We ran HSE06 on r2SCAN geometries on an O atom (bonded to 2 In and 1 Zn; 2.87 Å from the defect) at an O vacancy holding one H (charge +1; as H on metal; the missing O was bonded to 2 In and 1 Zn; nearest metals In at 2.1 Å, In at 2.1 Å, Zn at 2.7 Å, Zn at 3.6 Å and Zn at 3.6 Å) in amorphous InGaZnO4 of low density (5.53 g/cm³) (remark: such values missed their lab check; a learned potential made the glass) and found that its quadrupole coupling C_Q of ¹⁷O is 4.39 MHz.